First-principles data

At the r²SCAN level, Sn-doped ZnO (P63mc, 6.25% of Zn sites substituted, 2.6×10²¹ cm⁻³) (periodic neutral impurities, r2SCAN lattice of the undoped host, spin-orbit coupling neglected) (remark: not checked against measurements) shows a mean energy of the Sn p level in the conduction band (above the valence band edge) of 4.61 eV, a bottom of the Sn p level in the conduction band (above the valence band edge) of 4.42 eV, a top of the Sn p level in the conduction band (above the valence band edge) of 4.91 eV, a filling of the Sn p level in the conduction band of 0.0 % and a share on Sn of the Sn p level in the conduction band of 34 %.